DFT results

* WSn3S2Se6 (P3m1, trigonal): HSE06 hybrid DFT density of states within about 0.4 eV of the Fermi energy 0.095 states/eV per atom
* ordered Sr0.5Ca0.5NbO3 (Pmn2_1, orthorhombic): DFT (PBEsol) density of states within about 0.4 eV of the Fermi energy 0.293 states/eV per atom
* Sb4S3 (R-3m, rhombohedral), biaxially strained by -0.5% in the (0001) plane: rev-vdW-DF2 density of states within about 0.4 eV of the Fermi energy 0.132 states/eV per atom, strain energy 0.362 meV per atom, mean in-plane stress (negative in compression) -0.447 GPa
* Ba3ScBi2O9 (P-3m1): DFT (PBEsol) density of states within about 0.4 eV of the Fermi energy 0.105 states/eV per atom
* Co2MnGa (Pm-3m): DFT (PBEsol) density of states within about 0.4 eV of the Fermi energy 0.693 states/eV per atom, spin polarization P close to the Fermi level 56.39 %, largest local spin magnetic moment μ_spin 2.523 Bohr magnetons, ΔE relative to the Fm-3m configuration 55.01 meV per atom [experiment: Co2MnGa (L21, Fm-3m): ordered moment 3 μB (for Mn)]
* In2GaAs3 (C2/m, monoclinic), biaxially strained by +1% in the (001) plane: r2SCAN meta-GGA density of states within about 0.4 eV of the Fermi energy 0.313 states/eV per atom, strain energy 1.932 meV per atom, mean in-plane stress (negative in compression) 1.455 GPa
* BaMgCdGa2 (F222, orthorhombic): DFT (PBEsol) density of states within about 0.4 eV of the Fermi energy 0.467 states/eV per atom
* cubic SrWO3: r2SCAN meta-GGA density of states within about 0.4 eV of the Fermi energy 0.335 states/eV per atom
* In5AlP5Bi (P3m1, trigonal): r2SCAN meta-GGA density of states within about 0.4 eV of the Fermi energy 0.131 states/eV per atom
* LaPdMnGe2 (I-4m2, tetragonal), parallel spin alignment: AM05 density of states within about 0.4 eV of the Fermi energy 0.564 states/eV per atom, spin polarization P close to the Fermi level -4.26 %, largest local spin magnetic moment μ_spin 3.521 Bohr magnetons
* Ba2Nb5O9 (P4/mmm, tetragonal): r²SCAN+D3(BJ)+SOC density of states within about 0.4 eV of the Fermi energy 0.176 states/eV per atom
* Pd5Cu3 (P6_3/mcm, hexagonal): v2-sregTM density of states within about 0.4 eV of the Fermi energy 1.125 states/eV per atom
* Ga5AlN3As3 (Cm, monoclinic), using the Ga5AlN3P3 cell parameters: DFT (PBEsol) density of states within about 0.4 eV of the Fermi energy 0.053 states/eV per atom
* AgAu5In4Sb4 (P-1, triclinic): BEEF-vdW density of states within about 0.4 eV of the Fermi energy 0.393 states/eV per atom
* Sr6TaO8 (Fm-3m, cubic), biaxially strained by -2% in the (001) plane: DFT (PBEsol) density of states within about 0.4 eV of the Fermi energy 0.303 states/eV per atom, strain energy 7.987 meV per atom, mean in-plane stress (negative in compression) -3.746 GPa
* Zr4TiTaN6 (Amm2, orthorhombic): WC density of states within about 0.4 eV of the Fermi energy 0.338 states/eV per atom
* Ga6AlAsSb6 (R3m), -1% biaxial strain in the (0001) plane: r2SCAN meta-GGA density of states within about 0.4 eV of the Fermi energy 0.040 states/eV per atom, strain energy 2.388 meV per atom, mean in-plane stress (negative in compression) -1.320 GPa
* NbW3S7Se (P3m1, trigonal), at p = 1 GPa: optB88-vdW density of states within about 0.4 eV of the Fermi energy 0.217 states/eV per atom
* Ba2FeO5 (I4mm, tetragonal), parallel spin alignment: DFT (PBEsol) (remark: doubtful: the average over energy may be far from the value at the Fermi level itself, and can even change the other way) density of states within about 0.4 eV of the Fermi energy 0.458 states/eV per atom
* Cd4Cu2S5O (C2/m), at 7.5 GPa: v2-sregTM density of states within about 0.4 eV of the Fermi energy 0.198 states/eV per atom
* C8H6N2O2Te4 (P-1, triclinic): r²SCAN+D3(BJ) density of states within about 0.4 eV of the Fermi energy 0.088 states/eV per atom
* MnFe4Pt3Pd4 (Pmmm, orthorhombic), applied [100]–[010] shear of +1.5%: HSE06 hybrid DFT (remark: not the ground state) density of states within about 0.4 eV of the Fermi energy 0.331 states/eV per atom, spin polarization P close to the Fermi level -31.27 %, largest local spin magnetic moment μ_spin 4.252 Bohr magnetons
* NbRu5CoAl5 (I-4m2), at 9 GPa: HSE06 hybrid DFT density of states within about 0.4 eV of the Fermi energy 0.315 states/eV per atom
* Nb2V2Pt (P2/m, monoclinic): r2SCAN meta-GGA density of states within about 0.4 eV of the Fermi energy 1.087 states/eV per atom